formula; case; functional; remark; result
AlMe2Cl adsorbed on bare β-Si3N4(10-10); coverage 0.76 per nm², reacted: split into AlCH3 (on N), CH3 (on Si) and Cl (on Si), 1 Al-C and 1 Al-Cl bonds opened; r²SCAN+rVV10; not checked against measurements; reactive adsorption energy (against half a free [AlMe2Cl]2 molecule) -6.73 eV
AlMe3 adsorbed on bare Si(100), with buckled dimers (p(2×2)); coverage 0.85 per nm², reacted: split into AlC2H6 (on Si) and CH3 (on Si), 1 Al-C bond opened; ωB97M-V//r²SCAN+rVV10; the same calculation in r2SCAN+rVV10 missed its lab check; reactive adsorption energy (against half a free Al2Me6 molecule) -2.30 eV